Computed values

Calculations on the reaction Ni(tmeda)Cl* → Ni(tmeda)* + Cl* on Al-terminated Ni2Al3(10-11) (tmeda: tetramethylethylenediamine) with harmonic transition-state theory on r2SCAN+rVV10//rev-vdW-DF2 (remark: the same calculation in rev-vdW-DF2 missed its lab check on barriers) yield a log10 of the forward rate constant in s⁻¹ at 200 °C of 9.5, a log10 of the forward rate constant in s⁻¹ at 300 °C of 10.1, a log10 of the forward rate constant in s⁻¹ at 400 °C of 10.5 and a lg(k_rev/s⁻¹) at 300 °C, site-normalised, unit coverages of 10.8.